DFT results

compound	space group	system	theory	calculated bandgap [eV]
Ni2Sc2Si(1 0 0)	Immm	film thickness 7.8 Å	SOGGA	0.00